Simulation summary

According to rev-vdW-DF2, NbWS3Se [R3m] has a cell volume per atom of 19.0 Å³/atom. According to SevenNet-0 (machine-learned potential), Mn₃ZnGe₂ [P6/mmm] (remark: without LO-TO splitting) has a highest-frequency Γ mode without LO–TO splitting of 301 cm⁻¹. At the HISS level, urea (CH4N2O) [P-421m] (at 3 GPa) shows a me* of 0.79 m₀. At the optB88-vdW level, Cu₂SnTe₃ [Imm2] ((010) plane strained biaxially by +1.5%) shows a theoretical VBM–CBM gap of 0.00 eV.